Formula & Space group & Case & Method & Remark & C self-force constant along the softest principal axis [eV/Å²] & Intermediate principal value of the onsite force-constant tensor Φ$_{ii}$ of the carbon atom [eV/Å²] & Maximum principal value of the onsite force-constant tensor Φ$_{ii}$ of the carbon atom [eV/Å²] \\
\hline
zinc-blende InP & F-43m & interstitial C, neutral, 2 unpaired electrons & HSE & rough, as an atom is too loosely held to be harmonic & 2.0 & 15.1 & 30.5 \\